Simulation summary

With r²SCAN on r²SCAN+rVV10 geometries, we obtain for a Si atom (in C3H10NOSi; bonded to O, N and C, and to O of the surface) of the adsorbed product of the step O-SiMe2(NMe2)* + H2O → O-SiMe(NMe2)(OH)* + CH4 (earlier: SiMe2(NMe2)2 binds at O-H and loses NMe2 as HNMe2) on α-cristobalite SiO2(101) with 4.9 Q³ silanols/nm² (at a coverage of 0.61/nm²) (remark: the product may have lower forms) a ground-state partial charge on Si from Bader analysis of 3.07 e, a net Bader charge of the core-ionized silicon atom, core-hole charge included of 2.92 e and an extra electrons in the adsorbate's Bader volumes with the core hole relative to the ground state (overestimate of charge transfer) of 0.21.